Calculated properties

Calculations on Ag₂CuTaTe₄ (space group P4̄2m, #111) (pressurized to 1.5 GPa) with DFT (r2SCAN) yield a unit-cell edge length a of 6.273 Å, a c lattice constant of 5.939 Å, a theoretical density of 6.896 g/cm³, a mean nearest-neighbour distance of 2.614 Å, a shortest center-to-vertex distance in the Te coordination polyhedron of 2.551 Å and a largest Te–ligand distance in the first coordination shell of 2.736 Å.

Calculations on AlAu₂Zr (space group Fm3̄m, #225) with DFT (r2SCAN) yield a unit-cell edge length a of 6.610 Å, a theoretical density of 11.78 g/cm³ and a mean nearest-neighbour distance of 2.862 Å.

Calculations on Al₂MgZn₄ (space group C2/m, #12) with DFT-PBEsol yield a unit-cell edge length a of 8.346 Å, a unit-cell parameter b of 6.601 Å, a c lattice constant of 5.131 Å, a theoretical density of 5.045 g/cm³, a mean nearest-neighbour distance of 2.609 Å and a ∠(a, c) of the conventional cell of 127.7 deg.

With DFT (r2SCAN), we obtain for Cu₂SeSnTe₃Zn (space group Cm, #8) (+3% isotropic strain within the (001) plane) a unit-cell edge length a of 8.744 Å, a unit-cell parameter b of 8.786 Å, a c lattice constant of 7.252 Å, a theoretical density of 5.764 g/cm³, a mean nearest-neighbour distance of 2.535 Å and a shortest center-to-vertex distance in the Se coordination polyhedron of 2.450 Å.